Simulation summary

HfVMo₁₄ (Cmmm), neutral molybdenum-site vacancy (site 6 of 6), 32-atom cell by DFT-PBEsol => density of states within about 0.4 eV of the Fermi energy 0.649 states/eV per atom
Ba2BiSbO6 (C2/m) by DFT-PBEsol => computed smallest direct gap 2.696 eV
Rb₂VF₂Br₄ (I4/mmm), (101) face, 11.6 Å film by HSE03 => maximum spin magnetic moment on a single atom 1.007 μB
AlBP₂ (Pmn2₁), (100) face, 8.6 Å film by DFT-PBEsol => electron affinity (EA) 4.00 eV
perovskite YCrO₃, (001) face, 7.8 Å film by CHGNet 0.3.0 (machine-learned potential) (remark: not the ground state) => surface energy σ 1.13 J/m2
Ca₂CuSb (I4/mmm) by optB88-vdW => stiffness matrix element C44 26.71 GPa, Poisson's ratio νH in the Hill approximation 0.234, longitudinal sound velocity vl (polycrystalline) 4.412 km/s, polycrystalline transverse sound velocity 2.600 km/s, Debye temperature from elastic constants 291.6 K
Cd₂Hg₃Se₃Te₂ (Cm) by DFT-r2SCAN => cell length a 7.762 angstrom, b-axis length 4.480 angstrom, lattice parameter c 18.44 angstrom
CdHg₃Se₂Te₂ (R3m), (11-20) face, 11.2 Å film by DFT (LDA) => E_vac − E_VBM 5.24 eV